CSi₃ (space group P3̄m1, #164); DFT-PBEsol; average volume per atom: 15 Å³/atom